DFT results

When Co substituting for Al (Co<sub>Al</sub>) in α-alumina (charge -1, spin 3/2, about C3 symmetry, nucleus: Al with 6 O at 1.83 to 2.02 Å, 2.78 Å from the atom with the most spin, mean of 3 alike) is calculated with r²SCAN on HSE06 geometries, the ²⁷Al quadrupolar coupling constant is 1.76 MHz and the ∫(ρ↑ − ρ↓) dV over the atom's Voronoi cell is -0.001 electrons. When the O-Si pair (O<sub>N</sub>–Si<sub>Al</sub>) in wurtzite aluminum nitride (charge -1, spin 1/2, about Cs symmetry, nucleus: Al with 4 N at 1.86 to 1.89 Å, 3.04 Å from the atom with the most spin, mean of 2 alike) is calculated with HSE06, the ²⁷Al quadrupolar coupling constant is 2.19 MHz, the asymmetry parameter of the electric-field-gradient (EFG) tensor is 0.44, the ∫(ρ↑ − ρ↓) dV over the atom's Voronoi cell is 0.005 electrons, the s-projected spin magnetization within the atom's PAW sphere is 0.003 electrons and the l = 1 component of the spin population in the atom's PAW sphere is 0.002 electrons.